Simulation summary

InAlGa2O6 [R3]
functional: DFT-PBE
remark: doubtful: it includes the strain energy of another functional's geometry
excess enthalpy over a mechanical mixture of R3 InGa3O6 and R3 InAl3O6: 3.393 meV per atom

InAl2GaO6 [R3]
functional: DFT-PBE
remark: doubtful: it includes the strain energy of another functional's geometry
excess enthalpy over a mechanical mixture of R3 InGa3O6 and R3 InAl3O6: -0.602 meV per atom